r²SCAN+rVV10 predicts that chalcopyrite MgSnAs2 (at 300 K) has a frequency below which heat is carried (50%) of 34 cm-1 and a frequency below which heat is carried (90%) of 85 cm-1.
r²SCAN+rVV10 gives bismuth disulfide (C2/m) a mean phonon frequency (Bi) of 75 cm-1 and a mean phonon frequency (S) of 214 cm-1.
r²SCAN+rVV10 gives copper antimony ditelluride (Pnma) (remark: without LO-TO splitting) a highest zone-center phonon frequency of 183 cm-1.
r2SCAN gives beryllium sulfide (R3m) an elastic constant (C11) of 200 GPa, an elastic constant (C12) of 53.4 GPa, an elastic constant (C13) of 39.1 GPa, an elastic constant (C33) of 215 GPa, an elastic constant (C44) of 62.3 GPa and an elastic constant (C14) of 13.8 GPa.